Computed values

Task: estimate the RPBE on rescaled r2SCAN geometries result for cleavage fracture on a (111) plane decorated with Mo_Al substitutional defects in Al in Fm-3m, No. 225 (Mo coverage 3.63 atoms nm⁻² or 1 per 4 primitive 1×1 cells, no net cell charge, cleavage through a 2.30 Å interlayer gap) (remark: not checked against measurements).
Answer: relaxed work of separation W_sep (both surfaces combined) 1.783 J/m2

Task: estimate the r2SCAN+rVV10 on r2SCAN geometries result for cleavage through a sheet of As on Cu sites in the (111) plane of Cu in Fm-3m (4.52 As per nm² or 1 per 4 primitive cells of the plane, neutral cell, cut between atomic planes 2.06 Å apart) (remark: not checked against measurements).
Answer: relaxed work of separation W_sep (both surfaces combined) 2.81 J/m2